Computed values

Fe3Pt2PdNi6 in Pmm2, at 7.5 GPa
functional: PBEsol
lattice constant a: 3.577 Å
lattice constant b: 3.611 Å
lattice constant c: 10.71 Å
density: 12.20 g/cm³
mean distance to the nearest neighbour: 2.490 Å
shortest distance from Pt to its first shell of neighbours: 2.528 Å